α-cristobalite SiO2(101) with 4.9 single silanols per nm², reaction O-GaMe2* + H2O + H2O → O-GaMe(OH)* + CH4 + H2O (co-reactant's ligand exchange; following O-H* + GaMe3 → O-GaMe2* + CH4; the grafted Ga is bonded to one O and one OH of the surface), 1.63 nm² cell / HSE06-D3(BJ)//r2SCAN+rVV10 (remark: not checked against measurements) / co-adsorption energy of both molecules before reaction (negative if bound) -1.56 eV / reaction energy (from the separated reactants to the separated products) -1.08 eV / reaction energy (from the separated reactants to the adsorbed products, before desorption) -2.12 eV / desorption energy of both gaseous products 1.04 eV
Si(100)-(2×1):H,OH in which every dimer carries one OH and one H and every OH sits on the same side of the row, etch step (*Si)2(*SiH)Si(OH) + HF(g) + HF(g) → (*Si)(*SiH)SiF(OH) + *SiH + HF(g) (HF breaking the Si-Si back bond, with a second HF as the proton's relay), surface area of 1.18 nm² per cell / ωB97M-V//r2SCAN+rVV10 with a CCSD(T) cluster correction (remark: not checked against measurements) / co-adsorption energy of both molecules before reaction (negative if bound) -1.27 eV / reaction energy (from the separated reactants to the separated products) -0.90 eV / reaction energy (from the separated reactants to the adsorbed products, before desorption) -1.15 eV / desorption energy of the gaseous product 0.25 eV